DFT results

At the r²SCAN+rVV10 level, Cs3In4B4N4 [P-6m2] shows a D_calc of 4.05 g cm⁻³, a cohesive energy (E_coh) of 4.64 eV atom⁻¹ and a D(E_F) of 0.481 per eV per atom. At the DD-RSH-CAM with spin-orbit coupling level, CuGaGe2N4 [I-4] shows a calculated band gap of 2.21 eV. At the the study of a defect (r²SCAN, against HSE06's band edges) level, interstitial Cu in BeSiN2 [Pmc21] shows an E_form (mid-gap Fermi level, growth conditions favoring the defect) of 6.44 eV and a formation energy of interstitial Cu at mid-gap, referenced to elemental Cu of 6.44 eV. At the PBEsol level, Bi2MgO4 [P4/ncc] shows a V/N of 14.2 Å³ per atom. According to r²SCAN+rVV10, CuMg3AlTe5 [P21] has a B_0 of 45 GPa. At the HSE06 level, calcio-olivine (Ca2SiO4) shows a calculated band gap of 5.92 eV. According to r2SCAN, Cd2Cr3IrS8 [R-3m] has a magnetization M of 0.00 Bohr magnetons per atom. According to a learned potential, on slabs that it relaxed and DFT didn't, Ge9O17 [P21] has an area-weighted surface energy of the Wulff shape (MLIP-relaxed slabs, no DFT relaxation) of 0.87 J/m^2, an area fraction of the dominant facet family in the Wulff shape (MLIP-relaxed slabs, no DFT relaxation) of 53 %, a Wulff shape flatness (MLIP-relaxed slabs, no DFT relaxation) of 2.35, an elongation of the Wulff construction from slabs optimized with a machine learning interatomic potential but not with DFT of 1.11 and an ECS sphericity from MLFF-relaxed slabs without DFT relaxation of 0.77.